fluorinated MgO(111), with 13.1 bridging F per nm², surface Mg atom (bonded to 3 F and 2 O, and to O of the adsorbate; 0.6 Å below the adsorbate-free surface's top heavy atom; one of 3 alike) beside adsorbed atomic O, adsorbate coverage of 1.09 per nm² by r2SCAN+rVV10 (remark: a bond of the surface opens) → minimum Mg–F bond length 1.90 Å, d_max(Mg–F) 2.04 Å, bond distance R(Mg–O) 2.21 Å, d(Mg–O_ads) 1.93 Å